| compound | space group | system | theory | remark | result |
|---|---|---|---|---|---|
| Ru11Rh | Amm2 | +2.4% biaxial strain in the (010) plane | r²SCAN | doubtful | E(ε) − E(0) 32.53 meV atom⁻¹ |
| Pt2Al3 | P-3m1 | pressure: 12 GPa | PBE | - | theoretical VBM–CBM gap 0.00 eV |
| IrAgCuIn | Pmmm | - | PBEsol | - | heat of formation 0.04 eV per atom |
| Ba3ZrTi2O9 | Pmm2 | uniaxial strain ε = -2.4% along [010] | r²SCAN | doubtful | hole effective mass (harmonic mean over directions) 1.353 m₀ |
| AuBiSe2 | P3m1 | - | PBEsol | - | a 4.336 Å; unit-cell parameter c 7.048 Å; theoretical density 8.157 g cm⁻³; mean nearest-neighbour (NN) spacing 2.705 Å |
| ordered Hf0.5Ti0.5I4 | P2 | - | PET-MAD-S 1.6+D3(BJ) (machine-learned potential) | without LO-TO splitting | highest optical phonon frequency at Γ 276 cm-1 |
| W2MoS4Se2 | - | freestanding sheet | HSE03 | doubtful | ionization potential 6.11 eV |
| α-cobalt | P6_3/mmc | - | PBEsol | - | lowest ω_opt(Γ) (< 0 if imaginary) 162.6 cm-1 |
| Zr3Cu | Pm-3m | -1.5% uniaxial strain along [111], other dimensions held | r²SCAN | - | density of states within about 0.2 eV of the Fermi energy 1.194 states/eV per atom; mean carrier speed at the Fermi energy 2.885 10⁵ m/s; E(ε) − E(0) 1.993 meV atom⁻¹; uniaxial stress (+ tensile, − compressive) -2.093 GPa |
| strontium bromide | Fm-3m | cell parameters taken from SrCl2 | r²SCAN | - | polycrystalline shear modulus in the Voigt-Reuss-Hill approximation 15.49 GPa; Young's modulus (Voigt–Reuss–Hill average) 42.94 GPa; elastic constant C11 108.3 GPa; elastic constant C12 40.33 GPa; elastic constant C44 8.57 GPa |
| Sr2RuNbO6 | P4/mmm | (001) biaxial strain, ε = -1.5% | PBE | - | V/N 12.7 A^3/atom |
| HfWN2 | P-6m2 | - | PBE | - | heat of formation -0.79 eV per atom |
| IrCuAl2 | P4/mmm | pressure: 2 GPa | PBEsol | - | V/N 13.0 A^3/atom |
| CoNiCuIn | F-43m | - | LDA | - | V/N 12.4 A^3/atom |
| W3Mn3Pt2 | P-6m2 | - | PET-OMat-S (machine-learned potential) | - | V/N 14.0 A^3/atom |
| HfSiO4 | Cmmm | +2.4% biaxial strain in the (001) plane, other dimensions held | HSE06 | - | theoretical smallest direct gap 3.298 eV |
| Hf2CSi | Pmmn | at 3 GPa | AM05 | - | V/N 15.0 A^3/atom |
| palladium ditelluride | - | freestanding sheet, isotropic in-plane strain of +1% | MACE-MPA-0 (machine-learned potential) | - | lowest ω_opt(Γ) (< 0 if imaginary) 46.21 cm-1 |
| CsCu2Cl3 | Cmcm | cell parameters taken from CsCu2Br3 | PBE | - | CBM effective mass 0.47 m₀ |
| NbSI2 | - | freestanding sheet | r²SCAN | doubtful | hole effective mass (harmonic mean over directions) 3.191 m₀ |
| TaTi4C5 | I4/mmm | +1.6% biaxial strain in (100), no Poisson relaxation | PBE | - | density of states within about 0.2 eV of the Fermi energy 0.227 states/eV per atom; E(ε) − E(0) 10.26 meV atom⁻¹; average of the two in-plane principal stresses (tension taken as positive) 9.658 GPa |
| Pt4GeSi | C2/m | - | PET-OMat-S (machine-learned potential) | - | polycrystalline shear modulus in the Voigt-Reuss-Hill approximation 54.77 GPa; Young's modulus (Voigt–Reuss–Hill average) 149.7 GPa; VRH Poisson's ratio 0.366; polycrystalline longitudinal elastic wave velocity v_l 4.182 km/s; v_t (polycrystal) 1.920 km/s; Debye temperature Θ_D from the average sound velocity 253.5 K |
| ordered ReS0.5Se1.5 | - | freestanding sheet, cell parameters taken from W2SSe3 | PBE | doubtful | work function 4.28 eV |
| Zr6AlSb | C2/m | - | SevenNet-l3i5 (machine-learned potential) | - | bulk modulus B 85 GPa |